Computed values

compound  symmetry  case  functional  remark  result
SrLaRu2Ge2 (strontium lanthanum ruthenium germanide)  P4mm  neutral Ru on the La site (RuLa), 24-atom cell  v2-sregTM  -  density of states within about 0.4 eV of the Fermi level 0.755 states/eV per atom
Ti3Pd2Al2  R-3m  neutral Ti vacancy (next to 6 Al, 6 Pd and 2 Ti), 28-atom cell  HSE  -  density of states within about 0.4 eV of the Fermi level 0.348 states/eV per atom; spin polarisation near the Fermi level 15.99 %; net spin moment of the cell 14.26 μB; largest spin moment on one atom 1.322 μB
TiWRu3Co3 intermetallic  P4mm  neutral vacancy on the Ti sublattice (VTi), 32-atom cell, from the pure elements  r2SCAN+rVV10  -  formation energy 4.39 eV
Nb2Mo3Se10 (niobium molybdenum selenide)  -  W at the Nb position (WNb) (site 2 of 2) in a sheet, 1 in 4  GGA-PBEsol  -  density of states within about 0.4 eV of the Fermi level 0.375 states/eV per atom
ordered GaP0.25As0.75  P-4m2  Si at the P position (SiP), 1 in 4  HSE  doubtful: it includes the strain energy of another functional's geometry  substitution energy 2.02 eV
Cr2TiO4 (chromium titanium oxide)  Fddd  neutral O self-interstitial (O_i), 28-atom cell  HSE  -  computed widest gap near the Fermi level 1.076 eV; computed gap between filled and empty levels 1.076 eV; net spin moment of the cell 0.000 μB; largest spin moment on one atom 3.165 μB
ordered IrIn0.5Ga0.5(110) surface  P4/mmm  6.3 Å film  HSE12s+SOC  doubtful: it includes the strain energy of another functional's geometry  surface energy 1.80 J/m²
Ca2Ir3RhP4 (calcium iridium rhodium phosphide)  C222  Te at the P position (TeP) (site 1 of 3), 1 in 12  HSE  -  substitution energy 2.62 eV
YTaN2  Pnma  (010) surface, 6.4 Å film  r2SCAN+SOC  -  work function 3.35 eV
LaPd2Sn2 intermetallic  C2/m  -  TM  -  computed band gap 0.00 eV
NbPd intermetallic  C2/m  -  PET-MAD-S 1.6 (machine-learned potential)  without LO-TO splitting  highest zone-center phonon frequency 224 cm⁻¹
ordered Si0.5Ge0.25Sn0.25  R-3m  Co at the Si position (CoSi) (next to 3 Ge and 1 Sn), 1 in 16  HISS  -  density of states within about 0.4 eV of the Fermi level 0.105 states/eV per atom